- atomic F adsorbed on fluorinated anatase TiO2(101), with 5.2 terminal F and 5.2 bridging F per nm², coverage 0.86 per nm²: r2SCAN+rVV10 (remark: not checked against measurements) adsorption energy (negative if bound) -0.81 eV, adsorption energy (against half a free F2 molecule) 0.06 eV
- hydroxylated α-cristobalite SiO$_{2}$(101) with 4.9 single silanols per nm², reaction O-H* + Si(nPr)Cl3 → O-SiCl3* + C3H8 (first ligand exchange), 1.63 nm² cell: r2SCAN+rVV10 (remark: this method missed its lab check on barriers) activation barrier (from the adsorbed state) 1.93 eV, transition-state energy (relative to the separated reactants) 1.34 eV, reverse barrier (from the adsorbed products) 2.93 eV, overall barrier (largest rise from any state to a later one, desorption included) 1.93 eV
- formation of 2 H* from surface-bound H$_{2}$ on the (0001) facet of Ru with 2.5 Cp rings per nm² already adsorbed, 1.59 nm² cell: RPBE//rev-vdW-DF2 (remark: the top lies below the separated reactants or products) reverse activation barrier from the separately adsorbed products 0.84 eV, energy of the transition state relative to the gas-phase reactant -0.23 eV
- aqueous conversion of [Sn(CH3N5)(OH)(H2O)2]⁺ (distorted seesaw, singlet, ligand bound by 1 ring N, protonated at ring N) to [Sn(CH3N5)(OH)(H2O)]⁺ (trigonal pyramidal, singlet, ligand bound by 1 ring N, protonated at ring N), balanced by liquid water; ligand, in any protonation state: 5-aminotetrazolate: LC-ωPBE-D3(BJ)/SMD//B3LYP-D4 with no outer waters (remark: not checked against measurements) standard Gibbs energy change at 25 °C -4.4 kJ/mol
- RuAl2 (I4/mmm), r2SCAN structure: DFT (r2SCAN) (remark: its Fermi surface is small, so slight doping could change this greatly; it has a gap, or nearly one, in some functional, so may be no metal) product ρλ of resistivity and mean free path (constant mean free path, along a) 452 ×10⁻¹⁶ Ω m², product ρλ of resistivity and mean free path (constant mean free path, along c) 322 ×10⁻¹⁶ Ω m², product ρλ of resistivity and mean free path (constant mean free path, from the conductivity's mean over directions) 398 ×10⁻¹⁶ Ω m²
- amorphous HfO2 with 6.7 OH per nm², surface Hf atom (bonded to 6 O, and to P of the adsorbate; 3.3 Å below the adsorbate-free surface's top heavy atom) beside intact adsorbed PH3, coverage 0.84 per nm²: HSE06 ΔSCF on r2SCAN+rVV10 geometries (remark: its lab check passed, but had no case like this; one small patch, and a learned potential made the glass; less sure for a transition metal in a compound) core-level Hf 4f7/2 binding-energy shift (relative to the substrate's own line) 0.24 eV
- the gas-phase reaction AlCl2(StBu) → AlCl2(SH) + Me2C=CH2: PBE0-D3(BJ) magnitude of the transition state's imaginary frequency 780 cm-1, C-H distance in the transition state (breaking bond) 1.171 Å, S-C distance in the transition state (breaking bond) 3.012 Å, S-H distance in the transition state (forming bond) 2.123 Å
- zinc blende GaN co-doped with 4.17% Ca and 4.17% Hf on the cation sites, stress-free, one quasi-random Ga44Ca2Hf2N48 cell: DFT-PBEsol (remark: not checked against measurements) energy relative to the wurtzite phase 30.5 meV per formula unit
- unimolecular gas-phase decomposition of C$_{2}$H$_{5}$Cl to CH$_{2}$Cl + CH$_{3}$, parent molecule: chloroethane: B2GP-PLYP-D3(BJ)//ωB97X-D3(BJ) (remark: not checked against measurements) bond dissociation energy at 0 K 3.68 eV
- loss of one H atom from adsorbed CH$_{3}$CH$_{2}$CH$_{2}$CH$_{2}$ to the Ir(211) surface, leaving CH$_{3}$CH$_{2}$CHCH$_{2}$* and H*: rev-vdW-DF2 C-H distance in the transition state (breaking bond) 1.39 Å, magnitude of the transition state's imaginary frequency (rigid slab) 487 cm-1, net Bader charge on the adsorbate in the transition state -0.01 e, zero-point correction to the forward barrier -0.12 eV
- hexagonal wurtzite AlN with a cation-site Be fraction of 4.17% and an anion-site O fraction of 4.17%, stress-free, one quasi-random Al46Be2N46O2 cell, single domain: DFT (LDA) (remark: the same calculation in r2SCAN+rVV10 missed its lab check) piezoelectric constant d33 6.1 pm/V, piezoelectric constant d31 -2.4 pm/V, piezoelectric constant d15 -2.8 pm/V, piezoelectric constant d33,f of a clamped film (along c) 4.61 pm/V
- clean monoclinic ZrO2(001) substrate after AlCl3 adsorption, molecular adsorbate, areal density 0.93 nm⁻²: ωB97M-V//r2SCAN+rVV10 (remark: not checked against measurements; the surface is metastable, as it has a lower form; at best metastable, as a reacted form is lower in r2SCAN+rVV10) adsorption energy (against half a free Al2Cl6 molecule) -3.10 eV
- amorphous-phase InGaZnO$_{4}$, random atom, defect-free: r2SCAN ΔSCF (remark: not checked against measurements; a learned potential made the glass) core-level In 3d binding-energy shift (relative to its element's mean in the defect-free film, mean over 16 sites) -0.02 eV, core-level In 3d binding-energy shift (relative to its element's mean in the defect-free film, lowest of 16 sites) -0.37 eV, core-level In 3d binding-energy shift (relative to its element's mean in the defect-free film, highest of 16 sites) 0.58 eV, scatter (1σ) of the core-level In 3d binding-energy shift (over 16 sites) 0.29 eV, core-level In 3d binding-energy shift (relative to its element's mean in the defect-free film, mean over the 10 sites where it's bonded to 5 O) -0.06 eV, core-level In 3d binding-energy shift (relative to its element's mean in the defect-free film, mean over the 6 sites where it's bonded to 6 O) 0.03 eV
- nickel disilicide (NiSi$_{2}$) (No. 225), Ni self-interstitial: DFT (r2SCAN) (remark: the real crystal may never be dilute in its defects) relaxation volume (192-site supercell) 6.6 Å³, distance from the defect atom to the nearest Si atom 2.41 Å, Bader charge of the Ni defect atom -0.12 e
- amorphous oxide with a metal composition of In:Ga:Zn = 2:1:1, O atom (neighbours Zn at 1.89 Å (which has 3 O), Zn at 2.01 Å (4 O), In at 2.11 Å (5 O), In at 2.27 Å (6 O); 2.7 Å from the defect) at an O vacancy (charge +1; the missing O was bonded to 2 In and 2 Zn; nearest metals Zn at 2.2 Å, In at 2.2 Å, In at 2.3 Å, Zn at 2.5 Å and Zn at 3.5 Å): DFT (r2SCAN) (remark: not checked against measurements; a learned potential made the glass; it may ionize in a larger cell; this form is never the stable one in HSE06) isotropic ¹⁷O hyperfine coupling -58.1 MHz, principal ¹⁷O hyperfine value (smallest in size) -51.7 MHz, principal ¹⁷O hyperfine value (middle in size) -52.2 MHz, principal ¹⁷O hyperfine value (largest in size) -70.4 MHz
- an O vacancy near the interface of HfO2/SiO2 on Si0.75Ge0.25(001) strained to Si, 0.3 Å into the Si0.75Ge0.25 from interface 1, the upper (001) face of Si0.75Ge0.25 against SiO2, total charge 0, reaction: Si-Si + NH3 → Si-NH2 + H-Si: HSE06 + transition-state theory with a kT/h prefactor (remark: one path at one site in one model; not checked against measurements) log10 of the zero-point-corrected forward rate per second (at 125 °C) -32.9, log10 of the zero-point-corrected forward rate per second (at 400 °C) -14.0, log10 of the zero-point-corrected reverse rate per second (at 125 °C) -3.5, log10 of the zero-point-corrected reverse rate per second (at 400 °C) 3.4
- ceria (ceric oxide), Mo interstitial: r2SCAN with HSE06 band edges (remark: a lower state may be missing; an unsure finite-size correction; such peaks were too low in GaN) emission peak if radiative (electron capture at charge +4) 1.61 eV
- Al$_{2}$O$_{3}$-covered 4H-SiC(0001), O atom (bonded to 2 Al at 1.74 to 1.79 Å with an angle of 114°; 3.1 Å into the amorphous Al2O3 from the interface at the Si face (0001) of 4H-SiC) in a stack: PBEsol ΔSCF on HSE06 geometries (remark: atoms' shifts narrowly missed their lab check; one small model of the interface) core-level O 1s binding-energy shift (relative to the mean line inside the amorphous Al2O3) -1.33 eV, initial-state part of the O 1s shift (relative to the mean line inside the amorphous Al2O3) -0.90 eV, final-state (screening) part of the O 1s shift (relative to the mean line inside the amorphous Al2O3) -0.43 eV
- cassiterite (tin(IV) oxide), Ta-for-Sn substitution: DD-RSH-CAM distance from the Ta atom to its nearest neighbour, O (charge +1) 1.99 Å, displacement of the Ta atom from the lattice site (charge +1) 0.00 Å
- Y-substituted GaN in the layered hexagonal phase, kept flat, with Y at 8.33% cation-site occupancy, clamped to the wurtzite phase's (0001) plane at +1% biaxial strain, one quasi-random Ga44Y4N48 cell: r2SCAN+rVV10 (remark: not checked against measurements) lattice constant a 3.264 Å, lattice constant c 4.986 Å
- pristine (010) facet of Pnma NiSi (smallest lattice constant b), O atom (bonded to Ru, and to Si of the surface; one of 3 alike) of intact adsorbed RuO4, coverage 0.89 per nm²: RPBE ΔSCF on r2SCAN+rVV10 geometries (remark: not checked against measurements; the thin slab distorts; the surface is metastable, as it has a lower form; partly dissociated, with a bond stretched by over 18%; at best metastable, as a reacted form is lower) core-level O 1s binding-energy shift (relative to O bonded to Ru in gaseous RuO4, after adding the adsorbate-free surface's work function) -5.27 eV
- amorphous oxide with a metal composition of In:Ga:Zn = 1:3:6, In atom (bonded to 6 O at 2.03 to 2.49 Å), defect-free, quenched sample 4: HSE06 on r2SCAN geometries (remark: such values missed their lab check, which had only other elements; a learned potential made the glass; the sign means little, as η is near 1) quadrupole coupling C_Q of ¹¹⁵In 377 MHz
- Nb_3/TiN(100) (clean surface), lowest form found, unreacted with the surface: RPBE (remark: the same calculation in r2SCAN+rVV10 missed its lab check) binding energy per atom against isolated adatoms (positive if bound) 1.51 eV, energy to detach one atom as an isolated adatom 1.84 eV, energy per atom relative to the bulk metal 2.04 eV, binding energy per atom against free atoms (positive if bound) 4.35 eV
- clean RuAl(110), P atom (in HP; bonded to H, and to 2 Ru of the surface) of reacted PH3 (split into HP (on Ru) and 2 × H (on Ru)), coverage 1.00 per nm²: r2SCAN ΔSCF on r2SCAN+rVV10 geometries (remark: its lab check passed, but had no case like this; other products may be lower) core-level P 2p3/2 binding energy (from the Fermi level, calibrated to one measured line) 129.06 eV